## SnSi3O8 [P3], -3% biaxial strain in the (0001) plane
DFT-PBEsol results
electron effective mass m*: 0.73 m_0

## tetragonal Ca2BiTaO6 [I4/m]
DFT-PBE results
electron effective mass m*: 0.68 m_0

## trigonal Y2InN3 [P-3m1]
DFT (LDA) results
electron effective mass m*: 0.27 m_0

## monoclinic ZrSn2GeSi2N8 [Pm], -4.5% uniaxial strain along [001], other dimensions held
DFT-PBE results
electron effective mass m*: 0.30 m_0

## Ge3Si3N8 [Cc], +3% biaxial strain in the (010) plane, other dimensions held
DFT-PBE results
electron effective mass m*: 0.32 m_0

## cubic Ba2BiTaO6, +1% uniaxial strain along [111]
DFT-PBE results
electron effective mass m*: 0.59 m_0

## ZrWO5 [I4mm]
DFT-r2SCAN results
electron effective mass m*: 0.47 m_0

## orthorhombic ordered WS1.5Te0.5 [Imm2]
optB88-vdW results
electron effective mass m*: 0.45 m_0

## tetragonal MgLa2O4 [I4/mmm], +1.6% biaxial strain in the (001) plane
LDA (VWN) results
electron effective mass m*: 0.58 m_0

## orthorhombic SnGe2O6 [C222]
mBJ results
electron effective mass m*: 0.51 m_0

## rock-salt CaSe
PW91 results
electron effective mass m*: 0.41 m_0

## ordered W0.5Mo0.5Se2, nanosheet, -2% biaxial strain in its plane
SCAN results
remark: doubtful
electron effective mass m*: 0.66 m_0